DFT results

Crystal & Symmetry & Method & Volume [Å³/atom] \\
\hline
Pb2 S1 Se2 Te1 Zn2 & No. 38 & MACE-MPA-0 (machine-learned potential) & 31.1 \\